Calculated properties

Formula; Symmetry; Theory; Calculated density [g/cc]; ΔE vs. competing phases [meV/atom]
Nd₂InN₃; Pnma; DFT (r2SCAN); 7.92; 65